Simulation summary

* SnSi$_5$C$_6$ (No. 5), neutral carbon antisite on the silicon site (CSi) (site 1 of 3), 36-atom cell, μ$_i$ = μ$_i$(pure element): DFT-PBEsol energy of formation 4.00 eV
* Li2PdIn (F-43m), neutral Li-on-Pd antisite, 32-atom cell, from the pure elements: DFT-PBE energy of formation 0.99 eV
* LaYO3 (P3m1), neutral Y-on-La antisite, 30-atom cell, from the pure elements: DFT-PBEsol (remark: doubtful: it includes the strain energy of another functional's geometry) energy of formation -0.15 eV
* ordered Zr$_{0.25}$Ti$_{0.75}$N (No. 65), neutral boron interstitial (B$_{i}$), 32-atom cell, μ$_i$ = μ$_i$(pure element): SevenNet-0 (machine-learned potential) energy of formation 3.09 eV
* ordered Sn$_{0.5}$Ge$_{0.5}$O$_2$ (No. 31), neutral vacant tin site (VSn), 24-atom cell, μ$_i$ = μ$_i$(pure element): PET-OMat-S (machine-learned potential) energy of formation 10.84 eV
* CaAg$_4$Bi$_2$ (No. 166), neutral calcium antisite on the bismuth site (CaBi), 28-atom cell, μ$_i$ = μ$_i$(pure element): DFT-PBE energy of formation 0.19 eV
* GaAlNP (No. 156), neutral vacant nitrogen site (VN) (next to 1 Al and 3 Ga), 36-atom cell, μ$_i$ = μ$_i$(pure element): MACE-MPA-0 (machine-learned potential) energy of formation 2.92 eV
* Zr2VN3 (P-3m1), neutral V vacancy, 24-atom cell, from the pure elements: DFT-PBEsol (remark: doubtful) energy of formation 2.13 eV
* ordered GeS$_{0.5}$Se$_{0.5}$ (No. 31), neutral selenium antisite on the sulfur site (SeS), biaxially strained by +2.4% in the (010) plane (ordered-cell indices), supercell of 32 atoms, chemical potentials of the pure elements: rev-vdW-DF2 energy of formation 0.24 eV
* ordered Si$_{0.25}$Ge$_{0.75}$O$_2$ (No. 71), neutral vacant germanium site (VGe) (site 1 of 2), 36-atom cell, μ$_i$ = μ$_i$(pure element): DFT-PBE energy of formation 10.53 eV
* molybdenite (MoS$_2$) (No. 194), neutral sulfur self-interstitial (S$_{i}$), supercell of 24 atoms, under molybdenum-rich conditions: PET-OMat-S+D3(BJ) (machine-learned potential) (remark: doubtful: the cells may differ in a second way, such as a distortion that only some of them made, so their differences needn't come from the stated change) energy of formation 3.95 eV
* InGa3N4 (P63mc), neutral Ga interstitial, 48-atom cell, from the pure elements: r2SCAN+rVV10 (remark: doubtful: it includes the strain energy of another functional's geometry) energy of formation 6.76 eV